* MgFe₃Cr₈O₁₆ (magnesium iron chromium oxide) (space group #115): r²SCANh (remark: the magnetic order is undecided) highest magnetic moment on any atom 3.30 μ_B, μ_0M 0.00 T, ferromagnetic stabilization energy relative to the lowest competing magnetic order -45 meV per magnetic atom